Simulation summary

Q: What does PBEsol+D3(BJ) give for an Al substitutional on Zn (AlZn) in cubic ordered Mg0.75Zn0.25S (Pm-3m) (1 in 4) (remark: doubtful)?
A: The substitution energy E_sub is -0.96 eV.

Q: What does PET-OMAD-S (machine-learned potential) give for a Ga substitutional on Hg (GaHg) (site 2 of 3) in hexagonal HgS (P63mc) (1 in 18)?
A: The substitution energy E_sub is -1.15 eV.

Task: estimate the PW91 result for a Si substitutional on P (SiP) in wurtzite AlP (1 in 18) (remark: doubtful: it includes the strain energy of another functional's geometry).
Answer: substitution energy E_sub 2.69 eV

Q: What does LDA give for Al substituting for Sn in SnGe2 (P-3m1) (1 in 8) (remark: doubtful: it includes the strain energy of another functional's geometry)?
A: The substitution energy E_sub is -0.18 eV.

Task: estimate the MACE-MPA-0 (machine-learned potential) result for an O substitutional on N (ON) in cubic Ge3N4 (I-43d) (1 in 16).
Answer: substitution energy E_sub -1.95 eV

Q: What does PET-OMat-S (machine-learned potential) give for a Cu substitutional on Co (CuCo) (6-fold site) in cubic Co7Si6Zr4 (Im-3m) (1 in 14)?
A: The substitution energy E_sub is 1.03 eV.

Task: estimate the vdW-DF result for a Ge substitutional on Al (GeAl) in hexagonal Al3Sb3Zr10 (P-62m) (1 in 6) (remark: doubtful: it includes the strain energy of another functional's geometry).
Answer: substitution energy E_sub -0.61 eV

Q: What does PBE+D3 give for a Zn substitutional on Sb (ZnSb) in rhombohedral BiSbSeTe2 (R3m) (1 in 7) (remark: doubtful: it includes the strain energy of another functional's geometry)?
A: The substitution energy E_sub is 0.24 eV.

Q: What does LDA give for an As substitutional on S (AsS) in galena (PbS) (1 in 16) (remark: doubtful: it includes the strain energy of another functional's geometry)?
A: The substitution energy E_sub is 1.41 eV.

Task: estimate the LDA result for a Sn substitutional on Bi (SnBi) (next to 2 S and 4 Te) in triclinic Bi4SSb2Te8 (P-1) (1 in 8) (remark: doubtful: it includes the strain energy of another functional's geometry).
Answer: substitution energy E_sub 0.11 eV

Q: What does MACE-MPA-0 (machine-learned potential) give for Ga substituting for Si in HfSiO4 (F-43m) (1 in 4)?
A: The substitution energy E_sub is 4.74 eV.

Task: estimate the LDA result for Re substituting for Os in LiOsO3 (R-3c) (1 in 8) (remark: doubtful: it includes the strain energy of another functional's geometry).
Answer: substitution energy E_sub -2.25 eV

Q: What does r²SCAN give for Ni substituting for Fe in NaFeO2 (P41212) (1 in 8)?
A: The substitution energy E_sub is 2.11 eV.

Task: estimate the MACE-MPA-0 (machine-learned potential) result for a Br substitutional on Se (BrSe) (next to 1 Hg and 3 Mg) in hexagonal ordered Hg0.5Mg0.5Se (P63mc) (1 in 16).
Answer: substitution energy E_sub -0.29 eV

Task: estimate the LDA result for Fe substituting for Mo in NbMoS2Se2 (P-6m2) (1 in 4) (remark: doubtful: it includes the strain energy of another functional's geometry).
Answer: substitution energy E_sub 2.08 eV

Q: What does MACE-MPA-0 (machine-learned potential) give for Cl substituting for O (site 5 of 6) in Ba3HfTi2O9 (Pmm2) (1 in 18)?
A: The substitution energy E_sub is 3.27 eV.

Task: estimate the PET-MAD-S 1.6 (machine-learned potential) result for a Ga substitutional on Hg (GaHg) in tetragonal ordered Hg0.2Zn0.8Te (I-4) (1 in 4).
Answer: substitution energy E_sub -0.25 eV

Q: What does PBEsol+D3 give for a Mg substitutional on Ga (MgGa) in tetragonal AlGaIn2Sb4 (P-4m2) (1 in 4) (remark: doubtful: it includes the strain energy of another functional's geometry)?
A: The substitution energy E_sub is 0.20 eV.

Task: estimate the PET-OMAD-S (machine-learned potential) result for Bi substituting for Ge in GeSi7 (Pm) (1 in 4).
Answer: substitution energy E_sub 1.36 eV

Task: estimate the PBEsol result for Sn substituting for Al in AgAlO2 (P63/mmc) (1 in 8) (remark: doubtful).
Answer: substitution energy E_sub 5.42 eV

Task: estimate the AM05 result for P substituting for Ge (site 1 of 3) in Ge3Si (P-6m2) (1 in 24).
Answer: substitution energy E_sub 0.27 eV

Task: estimate the PBEsol result for Mg substituting for Sn in SnSi3Ge4 (P-43m) (1 in 4) (remark: doubtful).
Answer: substitution energy E_sub 1.29 eV

Task: estimate the WC result for a Zn substitutional on Al (ZnAl) (site 1 of 2) in trigonal Al2InP3 (P3m1) (1 in 8) (remark: doubtful: it includes the strain energy of another functional's geometry).
Answer: substitution energy E_sub 1.50 eV

Task: estimate the PBE result for Pb substituting for Li in NaLiAg2Cl4 (Pmm2) (1 in 4) (remark: doubtful: it includes the strain energy of another functional's geometry).
Answer: substitution energy E_sub 2.99 eV

Q: What does PBEsol give for a Cd substitutional on Sc (CdSc) (site 1 of 2) in tetragonal GaIn3N6Sc2 (P4mm) (1 in 8) (remark: doubtful: it includes the strain energy of another functional's geometry)?
A: The substitution energy E_sub is 5.76 eV.

Q: What does PBEsol give for an In substitutional on Ga (InGa) (next to 4 Sb) in monoclinic AlAsGa2Sb2 (P21) (1 in 8)?
A: The substitution energy E_sub is 0.27 eV.

Q: What does PBEsol give for a Zn substitutional on Al (ZnAl) (site 1 of 3) in monoclinic Al3Hf (C2/m) (1 in 24)?
A: The substitution energy E_sub is 0.11 eV.

Task: estimate the PET-OMat-S (machine-learned potential) result for an Al substitutional on Ga (AlGa) in orthorhombic AsGaInSb (Pmm2) (1 in 8).
Answer: substitution energy E_sub -0.15 eV

Q: What does r²SCAN give for Mg substituting for Si (next to 3 C) in Si3C (R3m) (1 in 21)?
A: The substitution energy E_sub is -1.35 eV.

Q: What does PBEsol give for a Zn substitutional on Al (ZnAl) (next to 2 Al, 3 As and 3 P) in trigonal Al4As5In2P (P3m1) (1 in 12)?
A: The substitution energy E_sub is 0.83 eV.

Q: What does PBEsol give for a B substitutional on Si (BSi) in rhombohedral C2HfSi (R3m) (1 in 7) (remark: doubtful)?
A: The substitution energy E_sub is 3.38 eV.

Task: estimate the r²SCAN result for Bi substituting for Sb in AuSb2 (Pa-3) (1 in 16).
Answer: substitution energy E_sub 0.11 eV